crystal, symmetry, functional, remark, photon energy at which the direct absorption coefficient reaches 1 μm⁻¹ [eV], computed offset of the absorption onset above the band gap [eV], photon energy at which the direct absorption coefficient reaches 10 μm⁻¹ [eV], α at 589 nm (direct transitions only) [per μm], theoretical maximum power conversion efficiency of a 0.5 μm thick solar cell from direct absorption [%]
Ca2CmTaO6, Pc, r2SCAN shifted to the HSE06 gap, -, 5.73, 0.32, 5.81, 0.00, 0.0
Zn2GaTaN4, Pmn2_1, r2SCAN shifted to the HSE06 gap, -, 4.25, 0.39, 4.88, 0.00, 0.0
CsCaBiCl6, P312, r2SCAN+rVV10 shifted to the HSE06 gap, -, 5.12, 0.02, 5.21, 0.00, 0.0
KCaSbI6, P312, r2SCAN shifted to the HSE06 gap + spin-orbit coupling, -, 2.79, 0.03, 2.93, 0.00, 7.1
Cs2AmO2F4, C2/m, r2SCAN shifted to the HSE06 gap, -, 5.08, 1.38, 5.39, 0.00, 0.0
BaSc4Si5O17, P2_1/m, r2SCAN shifted to the HSE06 gap, -, 6.64, 0.19, 7.06, 0.00, 0.0
orthorhombic LaYO3, Pnma, r2SCAN shifted to the HSE06 gap, -, 6.42, 0.11, 6.60, 0.00, 0.0
KEuI3, Cmcm, r2SCAN+rVV10 shifted to the HSE06 gap, -, 3.18, 0.07, 4.03, 0.00, 2.8
LiSrVF6, P312, r2SCAN+U shifted to the HSE06 gap, -, 7.36, 3.66, 7.68, 0.00, 0.0
ErY3S6, R-3, r2SCAN+rVV10 shifted to the HSE06 gap, 4f levels left out, 3.76, 0.14, 4.07, 0.00, 0.5
GaOF, Fddd, r2SCAN shifted to the HSE06 gap, -, 4.62, 0.30, 6.10, 0.00, 0.0
NaGaThCl6, P42nm, r2SCAN+rVV10 shifted to the HSE06 gap, -, 4.67, 0.01, 4.76, 0.00, 0.0
K5Hf2F13, C2/m, r2SCAN shifted to the HSE06 gap, -, 9.21, 0.45, 9.76, 0.00, 0.0
K3InNp2O9, P-3m1, r2SCAN shifted to the HSE06 gap, -, 3.86, 0.53, 4.13, 0.00, 0.2
C7H12Cl2O, P-1, r2SCAN+rVV10 shifted to the HSE06 gap, -, 6.14, 0.65, 7.20, 0.00, 0.0
MnInAlF6, P312, r2SCAN+U shifted to the HSE06 gap, -, 5.08, 0.24, 5.17, 0.00, 0.0
Ca3Fe2(SeO3)6, R-3c, r2SCAN+U shifted to the HSE06 gap, -, 3.40, 0.00, 4.28, 0.00, 1.6
KBiIF3, C2/m, r2SCAN shifted to the HSE06 gap, -, 4.04, 0.13, 4.31, 0.00, 0.0
SrCdP2O7, P2_1/c, r2SCAN shifted to the HSE06 gap, -, 6.55, 0.86, 7.35, 0.00, 0.0
K2InCl5·H2O, Pnma, r2SCAN shifted to the HSE06 gap, -, 5.40, 0.32, 5.97, 0.00, 0.0
Li3CuS2, Ibam, r2SCAN shifted to the HSE06 gap, -, 3.65, 0.56, 4.23, 0.00, 1.2
C2O2N2Br2, P2_12_12_1, r2SCAN+rVV10 shifted to the HSE06 gap, -, 4.15, 0.02, 4.20, 0.00, 0.0
C14N4Cl4F6, P-1, r2SCAN+rVV10 shifted to the HSE06 gap, -, 2.92, 0.19, 3.05, 0.00, 4.5
LiAgCaCl4, Imma, r2SCAN shifted to the HSE06 gap, -, 5.05, 0.17, 6.04, 0.00, 0.0
C17H16N2O, P1, r2SCAN+rVV10 shifted to the HSE06 gap, -, 5.07, 0.21, 5.27, 0.00, 0.0
K2CaHgF6, P21/c, r2SCAN shifted to the HSE06 gap, -, 5.73, 0.42, 6.92, 0.00, 0.0
CsRb(SeH)2, Pm, r2SCAN+rVV10 shifted to the HSE06 gap, -, 3.68, 0.05, 4.48, 0.00, 0.6
ordered In1.5Al0.5F3, Immm, r2SCAN shifted to the HSE06 gap, -, 3.95, 0.42, 4.07, 0.00, 0.0
Co(N2H5)2(SO4)2, P-1, r2SCAN+U+rVV10 shifted to the HSE06 gap, -, 5.83, 0.81, 5.96, 0.00, 0.0
C16H12Br2F2S2, P-1, r2SCAN+rVV10 shifted to the HSE06 gap, -, 4.10, 0.13, 4.63, 0.00, 0.0
CoTe2O5, Pbcn, r2SCAN+U shifted to the HSE06 gap, -, 3.66, 0.50, 4.14, 0.00, 1.1
PbCd3(CO3)4, R32, r2SCAN shifted to the HSE06 gap, -, 5.63, 0.38, 5.64, 0.00, 0.0